Calculated properties

compound & symmetry & system & theory & remark & result & experimental value \\
\hline
monoclinic Ga5Al3C6 & Pm & - & HSE06 & - & optical absorption threshold at 10 per micron 3.584 eV; reflectance at 589 nm 25.61 %; n(589 nm) 3.049; imaginary refractive index (589 nm) 0.004; n(193 nm) 2.622; imaginary refractive index (193 nm) 2.153 & - \\
monoclinic MgBa2O3(001) & C2/c & t_film = 12.5 Å & HISS & - & computed Eg^dir 4.415 eV & - \\
Mo5Al & C2/m & - & revTPSS & - & electronic density of states near the Fermi level (within about 0.4 eV) 0.623 states/eV per atom & - \\
Ca5GaGe2 & I4/mcm & - & PBEsol+D3(BJ) & - & electronic density of states near the Fermi level (within about 0.4 eV) 0.643 states/eV per atom & - \\
tetragonal Cu2PS4 & I-42m & - & HSE06 & - & electronic density of states near the Fermi level (within about 0.4 eV) 0.499 states/eV per atom & - \\
cubic InZr3B & Pm-3m & neutral zirconium vacancy (V_Zr), supercell size: 35 atoms & r²SCAN+SOC & - & electronic density of states near the Fermi level (within about 0.4 eV) 0.538 states/eV per atom & - \\
tetragonal NiCaSb2 & P4/nmm & neutral antimony-on-nickel antisite (Sb_Ni), vs. pure elements, 32 atoms/cell & LDA & doubtful: it includes the strain energy of another functional's geometry & formation enthalpy 1.36 eV & - \\
rhombohedral ZrS2 & R-3m & - & rVV10 & - & computed band gap Eg 0.72 eV & ZrS2 (phase not stated): band gap 1.7 eV (bulk) \\